DFT results

We ran SCAN+rVV10 on Ge<sub>3</sub>Cl<sub>4</sub>Br<sub>2</sub> (space group P-3m1) (constrained to the Sn<sub>3</sub>Cl<sub>4</sub>Br<sub>2</sub> lattice) and found that its hole effective mass (harmonic mean over directions) is 1.715 m₀. We ran HSE06 on RbCrS<sub>2</sub>O<sub>8</sub> (space group P-3) ([0001], [1-100] shear strain component = +1.2%) (remark: doubtful) and found that its hole effective mass (harmonic mean over directions) is 5.828 m₀.